Within SCAN, intermetallic Li$_{2}$RhAl in F$\bar{4}$3m, no. 216 (ε = +3.6% along [110], all other strain components zero) is found to have a DOS within ~0.2 eV of E$_{F}$ of 0.322 states/eV per atom and a ⟨v$_{F}$⟩ of 7.908 10⁵ m/s.
intermetallic Au$_{2}$Cu$_{2}$InSn in I4mm, no. 107 (shear strain of +2.25% between the [110] and [001] directions) was studied in PBEsol, where its DOS within ~0.2 eV of E$_{F}$ equals 0.296 states/eV per atom, its E$_{strained}$ − E$_{unstrained}$ equals 1.061 meV per atom and its shear component of the stress tensor equals 0.851 GPa.